A Hf atom (bonded to 5 O at 1.99 to 2.19 Å and 1 F at 2.02 Å; bonded to the added F; 3.6 Å into the monoclinic HfO2(010) from the electrode's outer plane) at interstitial F (2.6 Å into the monoclinic HfO2(010) from the electrode's outer plane) in a stack of m-HfO2(010) with TiN(001) top and bottom electrodes and 3.7 additional O atoms per nm² was studied in r²SCAN ΔSCF (remark: atoms' shifts narrowly missed their lab check; one small model of the interface; includes a wider rearrangement of the stack; the oxide's binding energies are probably too high), where its ΔBE (Hf 4f, Fermi-referenced solid minus vacuum-referenced HfF4 gas) equals -8.78 eV.